DFT results

Q: What does r2SCAN molecular dynamics give for one impact of a neutral 8 eV He atom on clean W(100) (incident at 90° to the surface plane, undeflected path 0.93 and 1.44 Å from W atoms at the top and 1.5 Å below it, respectively, target temperature 0 K, depth increasing inward from the highest host atom) (remark: one trajectory, not a mean)?
A: The potential energy change at 0.7 fs is 0.03 eV, the potential energy change at 4 fs is 0.10 eV, the potential energy change at 7.3 fs is 0.28 eV, the potential energy change at 10.7 fs is 1.07 eV, the potential energy change at 14.7 fs is 4.87 eV and the potential energy change at 15.4 fs is 4.49 eV.

Task: estimate the r2SCAN molecular dynamics result for one impact of a neutral 6.8 eV Xe atom on clean Pt(111) (incidence angle 30° from the surface normal, impact parameters 1.00 and 1.90 Å to two top-layer Pt atoms, slab at 0 K, depth measured from the topmost host atom, positive inward) (remark: one trajectory, not a mean).
Answer: potential energy change at 1.3 fs -0.06 eV, potential energy change at 24 fs -0.10 eV, potential energy change at 44.4 fs -0.10 eV, potential energy change at 64.9 fs 0.20 eV, potential energy change at 86.4 fs 1.37 eV and potential energy change at 107.2 fs 3.84 eV

Q: What does r2SCAN molecular dynamics give for the recoil ejection of SiCl from the surface of Si(111) with singly terminated top-layer atoms (7.8 per nm² carrying Cl instead of H, any others keeping H) (8.435 eV center-of-mass recoil of SiCl along the outward normal, with its Si atom 2.06 Å below the highest atom and 3 Si-Si bonds to the substrate, cell area 1.15 nm², T = 0 K, one trajectory)?
A: The potential energy change at 140.08 fs is 6.81 eV and the potential energy change at 181.07 fs is 6.52 eV.

Task: estimate the r2SCAN molecular dynamics result for one impact of a neutral 30 eV Ar atom on C(0001) (graphite) (normally incident, aimed 0.70 Å from one top-layer C atom and 0.72 Å from another, substrate temperature 0 K, depths relative to the highest substrate atom, negative above it) (remark: one trajectory, not a mean).
Answer: potential energy change at 1.1 fs -0.02 eV, potential energy change at 6.5 fs 0.31 eV, potential energy change at 12 fs 2.97 eV, potential energy change at 18.1 fs 11.81 eV, potential energy change at 21.2 fs 15.37 eV and potential energy change at 38.4 fs 19.17 eV

Q: What does r2SCAN molecular dynamics give for the recoil ejection of OH from the surface of hydroxylated monoclinic HfO2(-111), with 2.3 terminal OH and 2.3 bridging OH per nm² (individual trajectory after a 6.542 eV surface-normal kick toward the vacuum on OH as a whole, linked to the slab by 1 O–Hf bond, its O located 0.57 Å below the uppermost atom, 1.31 nm² cell at 0 K)?
A: The potential energy change at 6.45 fs is 1.18 eV, the potential energy change at 13.8 fs is 2.57 eV, the potential energy change at 22.34 fs is 3.61 eV, the potential energy change at 31.34 fs is 4.35 eV, the potential energy change at 41.84 fs is 4.81 eV and the potential energy change at 53.84 fs is 5.05 eV.

Task: estimate the r2SCAN molecular dynamics result for the recoil ejection of F from the surface of fluorinated α-Al2O3(1-102), with 8.2 terminal F and 8.2 bridging F per nm² (8.636 eV F recoil perpendicular to and away from the surface, site 0.01 Å below the outermost atom, 1 F–Al surface bond, cell area 1.22 nm², 0 K, one run).
Answer: potential energy change at 6 fs 1.94 eV, potential energy change at 13.19 fs 4.05 eV, potential energy change at 20.64 fs 5.33 eV, potential energy change at 32 fs 6.18 eV, potential energy change at 46.33 fs 6.89 eV and potential energy change at 63.42 fs 7.50 eV

Task: estimate the r2SCAN molecular dynamics result for the recoil ejection of O from the surface of initially clean TiN(100) with 5.6 O atoms added per nm² (single recoil event of 9.942 eV, outermost O knocked outward at 0° to the surface normal, 2 O-Ti bonds to the substrate, 0.71 nm² supercell at 0 K).
Answer: potential energy change at 5.08 fs 1.93 eV, potential energy change at 11.17 fs 5.05 eV, potential energy change at 17.88 fs 6.72 eV, potential energy change at 27.99 fs 7.79 eV, potential energy change at 40.73 fs 8.63 eV and potential energy change at 53.53 fs 8.84 eV

Q: What does r2SCAN molecular dynamics give for one impact of a neutral 25 eV Ar atom on rearranged form of amorphous Si3N4 with NH2 and NH (incident along the normal, on a line that passes 1.12 Å from N 4.2 Å below the top and 0.41 Å from Si 5.2 Å below the top, slab at 0 K, depths below the host's highest atom, negative above it) (remark: the total energy wasn't well conserved; one trajectory, not a mean; a learned potential made the glass)?
A: The potential energy change at 274.4 fs is 5.64 eV.

Q: What does r2SCAN molecular dynamics give for the recoil ejection of SiF3 from the surface of (100) face of Si0.5Ge0.5, 2×1 reconstructed and covered with one hydrogen per dimer atom, after gaining 2.4 HF units per square nanometer (individual trajectory after a 4.088 eV surface-normal kick toward the vacuum on SiF3 as a whole, linked to the slab by 1 Si–Ge bond, its Si located 1.01 Å below the uppermost atom, 1.22 nm² cell at 0 K)?
A: The potential energy change at 17.8 fs is 0.59 eV, the potential energy change at 37.3 fs is 1.41 eV, the potential energy change at 59.8 fs is 2.10 eV, the potential energy change at 89.8 fs is 2.84 eV and the potential energy change at 131.8 fs is 3.29 eV.

Q: What does r2SCAN molecular dynamics give for the recoil ejection of OH from the surface of rearranged form of amorphous SiO2 with OH (kick along the outward normal to the group OH as a whole, which has 1 O-Si bond to the surface and whose O lies 0.31 Å below the highest atom, 1.45 nm² cell at 0 K, one trajectory after a recoil of 7.304 eV) (remark: a learned potential made the glass)?
A: The potential energy change at 6.19 fs is 1.78 eV, the potential energy change at 13.68 fs is 3.77 eV, the potential energy change at 22.63 fs is 5.16 eV, the potential energy change at 36.13 fs is 5.84 eV and the potential energy change at 54.13 fs is 6.14 eV.

Task: estimate the r2SCAN molecular dynamics result for one impact of a neutral 25 eV Ar atom on MoS2 (monolayer) (incident along the normal, on a line that passes 0.98 Å from S at the top and 1.12 Å from Mo 1.6 Å below the top, slab at 0 K, depths below the host's highest atom, negative above it) (remark: one trajectory, not a mean).
Answer: potential energy change at 72 fs 15.84 eV, potential energy change at 92.3 fs 18.10 eV, potential energy change at 109.3 fs 16.46 eV, potential energy change at 140 fs 11.73 eV, potential energy change at 155.1 fs 9.57 eV and potential energy change at 196 fs 12.23 eV

Q: What does r2SCAN molecular dynamics give for the recoil ejection of CuCl from the surface of surface obtained by adding 1.4 Cl atoms per nm² to bare Cu(110) (kick along the outward normal to the group CuCl as a whole with ligands that it shared with its neighbours, which has 7 Cu-Cu and 1 Cl-Cu bonds to the surface and whose Cu lies 1.83 Å below the highest atom, 0.72 nm² cell at 0 K, one trajectory after a recoil of 4.452 eV)?
A: The potential energy change at 273.79 fs is 4.06 eV.

Q: What does r2SCAN molecular dynamics give for the recoil ejection of OH from the surface of 4H-SiC(0001), with one OH on each top Si atom (individual trajectory after a 6.957 eV surface-normal kick toward the vacuum on OH as a whole, linked to the slab by 1 O–Si bond, its O located 0.41 Å below the uppermost atom, 0.98 nm² cell at 0 K)?
A: The potential energy change at 6.34 fs is 1.71 eV, the potential energy change at 13.87 fs is 3.40 eV, the potential energy change at 22.73 fs is 4.63 eV, the potential energy change at 33.23 fs is 5.36 eV, the potential energy change at 46.73 fs is 5.53 eV and the potential energy change at 61.73 fs is 5.69 eV.